DFT results

## w-indium nitride, substitutional Ce impurity at the In site
r²SCAN results
nearest-neighbour Ce–N distance, charge state +1: 2.23 angstrom
off-center displacement of Ce (charge state +1): 0.08 angstrom

## beta-silicon nitride (space group P63/m), substitutional Ce impurity at the Si site
DD-RSH-CAM results
remark: this charge state isn't settled
nearest-neighbour Ce–N distance, charge state -3: 2.16 angstrom
off-center displacement of Ce (charge state -3): 0.29 angstrom

## h-boron nitride (space group P63/mmc), substitutional Ce impurity at the B site
DD-RSH-CAM results
nearest-neighbour Ce–N distance, charge state -2: 2.29 angstrom
off-center displacement of Ce (charge state -2): 1.25 angstrom